hexagonal N1 Sc2 (space group #186), (11-20) surface plane, 6.4 Å slab by PET-OMAD-S (machine-learned potential) (remark: doubtful: the cells may differ in a second way, such as a distortion that only some of them made, so their differences needn't come from the stated change) → surface energy σ 1.57 J/m2
tetragonal Au1 Ge1 Zr4 (space group #124), (101) surface plane, 6.3 Å slab by LDA (remark: doubtful: it includes the strain energy of another functional's geometry) → surface energy σ 2.05 J/m2
rhombohedral As1 Ba2 Pt6 Si1 (space group #166), (11-20) surface plane, 13.4 Å slab by HSE06 (remark: doubtful: it includes the strain energy of another functional's geometry) → surface energy σ 0.85 J/m2
tetragonal Ga1 Rh1 Sr1 (space group #129), (100) surface plane, 13.1 Å slab by r2SCAN → surface energy σ 1.03 J/m2